Calculations on Sn on In's site in Ba3In2P4 (space group C2/c) with r2SCAN+rVV10 with HSE06 band edges yield a (−/2−) thermodynamic transition level above the valence band edge of 1.48 eV and a (−/2−) thermodynamic transition level below the conduction band edge of 0.34 eV.
With DD-RSH-CAM, we obtain for the point defect Nb_Sn in CdI2-type SnSe2 a (+/0) thermodynamic transition level above the valence band edge of 0.69 eV and a (+/0) thermodynamic transition level below the conduction band edge of 0.76 eV.
Calculations on the point defect Cu_Mg in tetragonal copper magnesium oxide Cu2MgO4 (space group I4_1/a) with r2SCAN with HSE06 band edges yield a (3+/+) thermodynamic transition level above the valence band edge of 0.16 eV and a (3+/+) thermodynamic transition level below the conduction band edge of 1.96 eV.
With r2SCAN with HSE06 band edges, we obtain for the point defect Tb_Cd in orthorhombic Cu2CdSiTe2S2 (space group Fmm2) (remark: 4f levels left out) a (+/0) thermodynamic transition level above the valence band edge of 1.15 eV and a (+/0) thermodynamic transition level below the conduction band edge of 0.02 eV.
Calculations on the point defect v_Se in monoclinic Mg2TeSe (space group Cm) (site 2a at 0.93 0 0.29) with DD-RSH-CAM yield a (2+/0) thermodynamic transition level above the valence band edge of 2.04 eV, a (2+/0) thermodynamic transition level below the conduction band edge of 1.71 eV, a (0/−) thermodynamic transition level above the valence band edge of 3.24 eV and a (0/−) thermodynamic transition level below the conduction band edge of 0.50 eV.
With r2SCAN with HSE06 band edges, we obtain for the point defect Si_P in marcasite-type FeP2 (space group Pnnm) a (+/0) thermodynamic transition level above the valence band edge of 0.41 eV, a (+/0) thermodynamic transition level below the conduction band edge of 1.16 eV, a (0/−) thermodynamic transition level above the valence band edge of 0.69 eV and a (0/−) thermodynamic transition level below the conduction band edge of 0.88 eV.
With HSE, we obtain for the (Si_Ge + N_O) complex in rutile GeO2 (remark: N_O–Si_Ge(+5) may not be converged; N_O–Si_Ge(+4) has rearranged away from the named sites) a (5+/4+) thermodynamic transition level above the valence band edge of 0.35 eV and a (5+/4+) thermodynamic transition level below the conduction band edge of 3.39 eV.
With HSE, we obtain for the point defect v_Al in monoclinic gallium aluminum nitride GaAl7N8 (space group Cm) (site 4b at 0.33 0.25 0.17) a (2−/3−) thermodynamic transition level above the valence band edge of 2.89 eV and a (2−/3−) thermodynamic transition level below the conduction band edge of 2.33 eV.
Calculations on N on O's site next to Sn on Hf's site in monoclinic HfO2 (space group P21/c) with r²SCAN yield a (4+/2+) thermodynamic transition level above the valence band edge of 0.34 eV, a (2+/+) thermodynamic transition level above the valence band edge of 0.97 eV and a (+/−) thermodynamic transition level above the valence band edge of 0.91 eV.
With PBE0, we obtain for the (C_O + Al_In) complex in bixbyite In2O3 (space group Ia-3) (remark: Al_In–C_O(+6) may not be converged) a (6+/4+) thermodynamic transition level above the valence band edge of 1.91 eV.
Calculations on the point defect P_S in triclinic scandium sulfide Sc2S3 (space group P-1) (site 2i at 0.01 0.71 0.88) with r2SCAN with HSE06 band edges yield a (+/0) thermodynamic transition level above the valence band edge of 0.47 eV, a (+/0) thermodynamic transition level below the conduction band edge of 1.76 eV, a (0/−) thermodynamic transition level above the valence band edge of 0.66 eV and a (0/−) thermodynamic transition level below the conduction band edge of 1.57 eV.
Calculations on the point defect N_Se in cubic Hg3Se2Cl2 (space group I2_13) with HSE yield a (0/−) thermodynamic transition level above the valence band edge of 1.69 eV and a (0/−) thermodynamic transition level below the conduction band edge of 1.20 eV.